DFT results

r²SCAN gives ordered NbAs0.5P0.5 [Cc] (+0.8% equibiaxial strain in (001)) an energy relative to the unstrained structure of 2.112 meV atom⁻¹ and an average in-plane stress (tensile positive) of 2.496 GPa.
PBE predicts that In4Ga2P5As [Pm] ((100) plane strained biaxially by +2%, remaining dimensions unchanged) has an energy relative to the unstrained structure of 8.040 meV atom⁻¹ and an average in-plane stress (tensile positive) of 2.531 GPa.
PBEsol gives TiSn3S4Se4 [Cm] (+1.5% uniaxial strain along [100]) an energy relative to the unstrained structure of 0.830 meV atom⁻¹ and a uniaxial tensile stress (negative in compression) of 0.783 GPa.
PBE+D3(BJ) predicts that cuprite Cu2O (uniaxial strain ε = +1.5% along [001]) has an energy relative to the unstrained structure of 0.172 meV atom⁻¹ and a uniaxial tensile stress (negative in compression) of 0.314 GPa.
MACE-MPA-0 (machine-learned potential) gives BaSr2Ti3O9 [P-3m1] (+1% equibiaxial strain in (0001)) an energy relative to the unstrained structure of 2.813 meV atom⁻¹ and an average in-plane stress (tensile positive) of 3.538 GPa.
MACE-MPA-0 (machine-learned potential) predicts that a sheet of NbWS4 (+1.6% biaxial strain in its plane) has an energy relative to the unstrained structure of 6.565 meV atom⁻¹ and a mean in-plane 2D stress (positive = tensile) of 2.049 N/m.
CHGNet 0.3.0+D3(BJ) (machine-learned potential) gives Bi2Te3 [R-3m] (+1% equibiaxial strain in (0001)) an energy relative to the unstrained structure of 0.446 meV atom⁻¹ and an average in-plane stress (tensile positive) of 0.194 GPa.
PET-OMat-S (machine-learned potential) gives Ru2Ir5Co5 [P3m1] (+3% equibiaxial strain in (10-10)) an energy relative to the unstrained structure of 32.01 meV atom⁻¹ and an average in-plane stress (tensile positive) of 12.42 GPa.
revPBE predicts that rutile TiO2 (uniaxial strain ε = -1.5% along [001]) (remark: doubtful: it includes the strain energy of another functional's geometry) has an energy relative to the unstrained structure of 8.235 meV atom⁻¹.
PET-MAD-S 1.6 (machine-learned potential) predicts that ordered Zr2Ta0.5Nb0.5MoN4 [Fmm2] (+2% equibiaxial strain in (001)) has an energy relative to the unstrained structure of 15.07 meV atom⁻¹ and an average in-plane stress (tensile positive) of 10.76 GPa.
rev-vdW-DF2 predicts that NbOCl3 [P42/mnm] (-2.4% equibiaxial strain in (001)) has an energy relative to the unstrained structure of 3.794 meV atom⁻¹ and an average in-plane stress (tensile positive) of -0.935 GPa.
PET-MAD-S 1.6+D3(BJ) (machine-learned potential) predicts that tsumoite (BiTe) ((0001) plane strained biaxially by +1.6%, remaining dimensions unchanged) has an energy relative to the unstrained structure of 4.274 meV atom⁻¹ and an average in-plane stress (tensile positive) of 1.160 GPa.
SevenNet-0+D3(BJ) (machine-learned potential) gives θ-Al2O3 (-3% equibiaxial strain in (001)) an energy relative to the unstrained structure of 17.35 meV atom⁻¹ and an average in-plane stress (tensile positive) of -9.257 GPa.
MACE-MPA-0 (machine-learned potential) predicts that ordered Cd0.5Hg0.5Se0.75Te0.25 [Pm] (+4.5% shear, axes [100] and [001]) has an energy relative to the unstrained structure of 2.355 meV atom⁻¹ and a shear component of the stress tensor of 0.520 GPa.
PET-OMat-S (machine-learned potential) gives Mg3CuO4 [Pm-3m] (-1% equibiaxial strain in (001)) an energy relative to the unstrained structure of 1.672 meV atom⁻¹ and an average in-plane stress (tensile positive) of -2.893 GPa.
PBE gives defect chalcopyrite ZnIn2Se4 (-2% equibiaxial strain in (001)) an energy relative to the unstrained structure of 3.383 meV atom⁻¹ and an average in-plane stress (tensile positive) of -0.992 GPa.